DFT results

Within r2SCAN, Cd2HfO4 (space group Pnma) is found to have a net magnetic moment of 0.00 μB per atom.

Ti2InP (space group P63/mmc) was studied in r2SCAN, where its shear modulus equals 55 GPa and its Young's modulus equals 141 GPa.

Within isotropic Eliashberg theory in r2SCAN, MgAl3 (space group P3m1) (spin-orbit: if heavy) is found to have a superconducting temperature by isotropic Eliashberg theory of 1.7 K.

Sc2MgB4N (space group R-3m) (spin-orbit: if heavy) was studied in phonons alone in r2SCAN, at 300 K, where its phonon-limited resistivity at 300 K equals 16.48 μΩ cm and its mean free path of electrons at 300 K in r2SCAN, with any correction for spin-orbit coupling equals 14.6 nm.

MgGaSbSe (space group Pmn21) (donors: 5, acceptors: 5, bias: 0.3) was studied in Kwant, on bands from HSE06 with spin-orbit coupling, where its tunnelling current at a reverse bias of 0.3 V equals 4.2 log₁₀ of A/cm², its tunnelling resistance at zero bias equals -3.5 log₁₀ of Ω cm² and its peak forward tunnelling current equals 1.6 log₁₀ of A/cm².

Within r2SCAN, InSnSbO6 (space group P42nm) is found to have a bulk modulus of 200 GPa.

Within r2SCAN, CuGe (space group P63/mmc) is found to have a formation energy of 0.12 eV per atom.

Within r2SCAN, with a whole hole, KBa2CrO4(PO4) (space group R3m) (element: O, hole: whole) is found to have a first inflection of the O K edge with a whole hole of 529.9 eV, a first peak of the O K edge with a whole hole of 530.3 eV, a cross-section at the first peak of the O K edge with a whole hole of 0.554 Mb and a tallest peak of the O K edge with a whole hole of 536.9 eV.